DFT results

We ran HSE06 at r²SCAN's lattice on a F interstitial defect next to Be on the Si site in 4H-SiC (4H polytype, charge 0, Cs symmetry) and found that its length of the defect's F-C bond is 1.476 Å and its length of the defect's Be-F bond is 1.520 Å.
When an F atom (bonded to C, and to Ti of the surface) of intact adsorbed CH3F on clean C54 TiSi₂(001) surface (coverage 0.64 per nm²) is calculated with r²SCAN+rVV10 (remark: the thin slab distorts; the surface is metastable, as it has a lower form), the interatomic distance between bonded F and C atoms is 1.43 Å, the d(F–Ti_surf) is 2.18 Å and the perpendicular height above the outermost heavy atom of the adsorbate-free substrate is 2.2 Å.
We ran r²SCAN+rVV10 on an F atom (bonded to C of the surface) of reacted ClF3 (split into ClF (with no bond to the surface), CH3F (with CH3 from the slab, with no bond to the surface) and F (on Si)) on Si(111)–CH₃ (one Si–CH₃ bond on each surface Si) (coverage 0.87 per nm²) (remark: other products may be lower) and found that its d(F–C_surf) is 1.41 Å and its perpendicular height above the outermost heavy atom of the adsorbate-free substrate is 3.7 Å.
When an F atom (in C5HF6O2, which has no bond to the surface; bonded to C; one of 6 alike) of reacted hexafluoroacetylacetone (enol) (split into C5HF6O2 (with no bond to the surface) and H (on N)) on (3NH₂ + NH₃)/GaN(0001) with one adsorbate on each top-layer Ga (coverage 0.95 per nm²) is calculated with r²SCAN+rVV10 (remark: the slab has an unscreened polarization field; other products may be lower), the interatomic distance between bonded F and C atoms is 1.34 Å and the perpendicular height above the outermost heavy atom of the adsorbate-free substrate is 4.5 Å.
When an F atom (bonded to C; one of 6 alike) of intact adsorbed hexafluoroacetylacetone (enol) on bare (111) slab of bixbyite-phase In₂O₃ (coverage 0.56 per nm²) is calculated with r²SCAN+rVV10, the interatomic distance between bonded F and C atoms is 1.34 Å and the perpendicular height above the outermost heavy atom of the adsorbate-free substrate is 2.7 Å.
We ran r²SCAN+rVV10 on an F atom (bonded to C) of intact adsorbed CF on Ru(0001)-(2×2) with 0.25 ML of O in hcp sites (coverage 0.99 per nm²) (remark: at best metastable, as a reacted form is lower) and found that its interatomic distance between bonded F and C atoms is 1.32 Å and its perpendicular height above the outermost heavy atom of the adsorbate-free substrate is 1.5 Å.
We ran r²SCAN+rVV10 on an F atom (bonded to C, and to Ti of the surface) of intact adsorbed CF3 on TiN(100) (clean surface) (coverage 0.86 per nm²) and found that its interatomic distance between bonded F and C atoms is 1.52 Å, its d(F–Ti_surf) is 2.24 Å and its perpendicular height above the outermost heavy atom of the adsorbate-free substrate is 2.1 Å.